Simulation summary

Crystal & Space group & Theory & Result \\
\hline
SrLaNiTaO6 & F-43m & r²SCAN+U & density-of-states mass of conduction electrons 31 m0; N$_C$ (300 K) 4.3e+21 per cm³; energy offset of the next same-spin conduction band 0.00 eV; m$_h$* 2.7 m0; m$_h$* (DOS) 8.1 m0; effective DOS N$_v$ (T = 300 K) 5.8e+20 per cm³ \\
C₆H₈AgN₃O₂ & P2₁ & r²SCAN+rVV10 & density-of-states mass of conduction electrons 4.5 m0; N$_C$ (300 K) 2.4e+20 per cm³; energy difference between the first and second conduction bands 0.38 eV; m$_h$* 3.6 m0; m$_h$* (DOS) 6.0 m0; effective DOS N$_v$ (T = 300 K) 3.7e+20 per cm³ \\
As2 Mn1 S4 & C2/m, monoclinic & r²SCAN+rVV10 & density-of-states mass of conduction electrons 1.1 m0; N$_C$ (300 K) 3.1e+19 per cm³; energy offset of the next same-spin conduction band 0.03 eV; m$_h$* 2.4 m0; m$_h$* (DOS) 4.4 m0; effective DOS N$_v$ (T = 300 K) 2.3e+20 per cm³ \\
C1 O3 Yb1 & Pmmn, orthorhombic & r²SCAN & density-of-states mass of conduction electrons 6.4 m0; N$_C$ (300 K) 4e+20 per cm³; energy difference between the first and second conduction bands 0.00 eV; ΔE(VB1–VB2) 0.00 eV \\
Mg2Cd2Te3Se & C2 & r²SCAN+rVV10 & density-of-states mass of conduction electrons 0.17 m0; N$_C$ (300 K) 1.7e+18 per cm³; energy difference between the first and second conduction bands 1.07 eV; m$_h$* 0.75 m0; m$_h$* (DOS) 1.2 m0; effective DOS N$_v$ (T = 300 K) 3.2e+19 per cm³ \\
Au1 Cs2 Nb1 S4 & Fddd, orthorhombic & r²SCAN+rVV10 & density-of-states mass of conduction electrons 1.8 m0; N$_C$ (300 K) 5.9e+19 per cm³; energy difference between the first and second conduction bands 0.06 eV; m$_h$* 1.5 m0; m$_h$* (DOS) 2.4 m0; effective DOS N$_v$ (T = 300 K) 9.1e+19 per cm³ \\
As2 O13 V4 & P1, triclinic & r²SCAN & density-of-states mass of conduction electrons 6.9 m0; N$_C$ (300 K) 4.6e+20 per cm³; energy offset of the next same-spin conduction band 0.24 eV; m$_h$* 33 m0; m$_h$* (DOS) 13 m0; effective DOS N$_v$ (T = 300 K) 1.1e+21 per cm³ \\
NbO2F & P-1 & r²SCAN & density-of-states mass of conduction electrons 2.2 m0; N$_C$ (300 K) 8.4e+19 per cm³; energy difference between the first and second conduction bands 0.15 eV; m$_h$* 2.4 m0; m$_h$* (DOS) 5.6 m0; effective DOS N$_v$ (T = 300 K) 3.3e+20 per cm³ \\
GaPuO4(OH)2 & P-1 & r²SCAN & density-of-states mass of conduction electrons 8.5 m0; N$_C$ (300 K) 6.2e+20 per cm³; energy offset of the next same-spin conduction band 0.03 eV; m$_h$* 2.3 m0; m$_h$* (DOS) 2.4 m0; effective DOS N$_v$ (T = 300 K) 9.5e+19 per cm³ \\
Rb3B6O10Cl & R3m & r²SCAN & density-of-states mass of conduction electrons 0.50 m0; N$_C$ (300 K) 9e+18 per cm³; energy difference between the first and second conduction bands 1.21 eV; m$_h$* 11 m0; m$_h$* (DOS) 19 m0; effective DOS N$_v$ (T = 300 K) 2.1e+21 per cm³ \\
Al3RhS6 & R-3 & r²SCAN & density-of-states mass of conduction electrons 2.6 m0; N$_C$ (300 K) 1e+20 per cm³; energy difference between the first and second conduction bands 0.35 eV; m$_h$* 2.8 m0; m$_h$* (DOS) 9.6 m0; effective DOS N$_v$ (T = 300 K) 7.4e+20 per cm³ \\
melilite-type Ca$_2$ZnGe$_2$O$_7$ & - & r²SCAN & density-of-states mass of conduction electrons 0.42 m0; N$_C$ (300 K) 6.8e+18 per cm³; energy difference between the first and second conduction bands 1.96 eV; m$_h$* 3.3 m0; m$_h$* (DOS) 7.9 m0; effective DOS N$_v$ (T = 300 K) 5.6e+20 per cm³ \\
K3TlFe2Cl9 & Cm & r²SCAN+U+rVV10 & density-of-states mass of conduction electrons 2.6 m0; N$_C$ (300 K) 1e+20 per cm³; energy offset of the next same-spin conduction band 0.09 eV; energy distance to the bottom of the conduction band of opposite spin 1.94 eV; m$_h$* 15 m0; m$_h$* (DOS) 7.8 m0 \\
Cl6 In1 Ni1 Tl1 & P312, trigonal & r²SCAN+U+rVV10 & density-of-states mass of conduction electrons 9.6 m0; N$_C$ (300 K) 7.4e+20 per cm³; energy offset of the next same-spin conduction band 0.00 eV; m$_h$* 1.1 m0; m$_h$* (DOS) 1.7 m0; effective DOS N$_v$ (T = 300 K) 5.7e+19 per cm³ \\
C21H16ClNO & P-1 & r²SCAN+rVV10 & density-of-states mass of conduction electrons 5.2 m0; N$_C$ (300 K) 3e+20 per cm³; energy difference between the first and second conduction bands 0.00 eV; m$_h$* 10 m0; m$_h$* (DOS) 7.0 m0; effective DOS N$_v$ (T = 300 K) 4.6e+20 per cm³ \\
Rb3Pb2PaO6 & P-3m1 & r²SCAN & density-of-states mass of conduction electrons 3.4 m0; N$_C$ (300 K) 1.6e+20 per cm³; energy difference between the first and second conduction bands 0.39 eV; m$_h$* 1.9 m0; m$_h$* (DOS) 6.3 m0; effective DOS N$_v$ (T = 300 K) 4e+20 per cm³ \\